| Crystal | Symmetry | System | Theory | Remark | Result |
|---|---|---|---|---|---|
| BiAuTe | P2₁3 | (001) surface, 13.8 Å film | hybrid DFT (HSE06) | - | density of electronic states g(E) within roughly 0.2 eV on either side of the Fermi level 0.351 states/eV per atom |
| Ag₅Au | P4/mmm | (110) surface, 8.2 Å film | r²SCAN+SOC | doubtful | density of electronic states g(E) within roughly 0.2 eV on either side of the Fermi level 0.307 states/eV per atom |
| V₃Se₄ | C2/m | (110) surface, 6.4 Å film | DFT-PBEsol | not the ground state | density of electronic states g(E) within roughly 0.2 eV on either side of the Fermi level 0.710 states/eV per atom; spin polarisation in the vicinity of the Fermi level 44.16 %; largest local magnetic moment (spin contribution) 1.794 μ_B |
| CaLaSi2 | - | (001) film, about 13 Å thick (on the ordered crystal's own axes), with Ga for the outermost Si | DFT (r2SCAN) | - | density of electronic states g(E) within roughly 0.2 eV on either side of the Fermi level 0.590 states/eV per atom |
| Nb2Co | I4/mcm | - | DFT-PBEsol | - | density of electronic states g(E) within roughly 0.2 eV on either side of the Fermi level 0.893 states/eV per atom |
| CuHf₂Ge | P2₁/m | - | LDA (VWN) | - | density of electronic states g(E) within roughly 0.2 eV on either side of the Fermi level 0.801 states/eV per atom |
| Zn₄YCa | Immm | (100) surface, 4.4 Å film | hybrid DFT (HSE06) | - | density of electronic states g(E) within roughly 0.2 eV on either side of the Fermi level 0.787 states/eV per atom |
| CoLaSr | Cmcm | (001) surface, 9.8 Å film | DFT (r2SCAN) | - | density of electronic states g(E) within roughly 0.2 eV on either side of the Fermi level 0.900 states/eV per atom |
| BaSi2 | - | (010) film, about 8 Å thick, with Ca for the outermost Ba | DFT-PBEsol | - | density of electronic states g(E) within roughly 0.2 eV on either side of the Fermi level 0.403 states/eV per atom |
| La2Cu2Ga | P4/mbm | (101) surface, 7.0 Å film | DFT-PBEsol | - | density of electronic states g(E) within roughly 0.2 eV on either side of the Fermi level 0.828 states/eV per atom |
| La3SnSb2 | Immm | - | DFT (LDA) | - | density of electronic states g(E) within roughly 0.2 eV on either side of the Fermi level 0.606 states/eV per atom |
| FeCo2Pt3Ni2 | P4mm | (110) surface, 9.4 Å film | r²SCAN+rVV10 | - | density of electronic states g(E) within roughly 0.2 eV on either side of the Fermi level 0.777 states/eV per atom; spin polarisation in the vicinity of the Fermi level -61.53 %; largest local magnetic moment (spin contribution) 3.279 μ_B |